DFT results

We ran HSE on Oᵢ in ordered Ga₀.₈₇₅Al₀.₁₂₅As (F4̄3m) (ordered alloy, elemental reference states for all atomic chemical potentials) (remark: a lower state may be missing; not checked against measurements) and found that its formation energy with Fermi level in mid gap is -1.38 eV, its most stable charge with Fermi level in mid gap is 0.00 e, its formation energy with Fermi level at valence band top (charge 0) is -1.38 eV and its formation energy with Fermi level at valence band top (charge -2) is 1.37 eV. When the (Siᵢ + Bi_Si) complex in diamond cubic Si (μ_tot(q = +2) = 1 μB, μ_tot(q = +1) = 0 μB, q = +2 in a metastable atomic configuration) is calculated with r²SCAN (remark: one charge is never the lowest (negative U); the pair isn't bound at some charges; one vibration describes it poorly; such values missed their lab check), the Huang Rhys factor (charge +2, from the geometry of charge +1) is 17, the effective phonon energy (charge +2, along the +2/+1 configuration coordinate) is 24 meV and the effective phonon energy (charge +1, along the +2/+1 configuration coordinate) is 18 meV. When the CH₂C(O)CCHC/Ir(100) adsorption system is calculated with rev-vdW-DF2, the net Bader charge on the adsorbate is -0.82 e, the work function change on adsorption (one adsorbate per 1.19 nm²) is -0.55 eV and the highest harmonic wavenumber of the adsorbate is 3105 cm-1. When the surface reaction Rh(cyclo[C(CHCH₃)CHCHCHCH])_ads → Rh_ads + cyclo[C(CHCH₃)CHCHCHCH]_ads on Rh(100) is calculated with r²SCAN+rVV10//rev-vdW-DF2 (remark: the same calculation in rev-vdW-DF2 missed its lab check; an adsorbate's ring lies on the surface, and has nearly left its metal; DFT didn't follow the whole path), the activation barrier from the adsorbed reactant is 0.65 eV. When the removal of one surface atom as GeF2(g) on Ge(100)-(2×1), with one H on each dimer atom, after adsorbing 2.3 HF per nm² (1.28 nm² cell) is calculated with r²SCAN+rVV10 (remark: not checked against measurements; a rebuilt layer, which a real surface needn't reach; an upper bound), the removal energy (at the easiest site found, with any ligands taken from the surface) is 1.46 eV. We ran r²SCAN+rVV10 on r²SCAN geometries on an W atom inserted into amorphous TiO₂ (EF = Eg/2 above the VBM) (remark: not checked against measurements; a learned potential made the glass) and found that its most stable charge state is 6 e. When the gas-phase dissociative electron attachment e⁻ + YPhCl2 → YCl2 + Ph⁻ is calculated with ωB97M-V//ωB97X-D3(BJ) (remark: not checked against measurements), the thermochemical threshold energy at 0 K is 2.38 eV. When the reaction Zr* + 4 F* + 2 Ga(NMe2)3(g) → Zr vacancy + ZrF2(NMe2)2(g) + 2 GaF(NMe2)2(g) at a top Zr atom (originally bonded to 6 F) on amorphous ZrF4 (1.39 nm² cell) is calculated with RPBE//r²SCAN+rVV10 (remark: r2SCAN+rVV10 missed its lab check on which materials etch; one site of one small amorphous model), the overall reaction energy per atom removed is 2.00 eV.